compound; space group; system; method; remark; result
SiC; P63mc; Tl on Si's site at the double Shockley stacking fault (6,2) on (0001), 4H polytype, Zhdanov numbers counted towards the Si face, charge -1, relative to its hexagonal site in the bulk on the polar fault's lower-energy side; r²SCAN (VASP); "not checked against measurements; uncertain by about 0.01 eV from the potential step across the fault"; "relative defect energy ΔE at a cubic (k) site 0.9 Å from the fault mid-plane towards the anion-polar face 0.210 eV; E_site at d = 1.6 Å from the fault center (cation-face side, cubic layer) 0.142 eV; relative defect energy ΔE at a cubic (k) site 3.5 Å from the fault mid-plane towards the anion-polar face 0.277 eV; E_site at d = 4.1 Å from the fault center (cation-face side, cubic layer) 0.076 eV; E_site at d = 14.2 Å from the fault center (cation-face side, cubic layer) 0.087 eV"
Ge; Fd-3m; Al on Ge's site at the intrinsic stacking fault on (111), charge -1, relative to its site in the bulk; PBEsol on rescaled r²SCAN geometries (VASP); not checked against measurements; "site energy at 0.4 Å from the fault center (hexagonal stacking) 0.004 eV; site energy at 2.9 Å from the fault center (hexagonal stacking) -0.002 eV"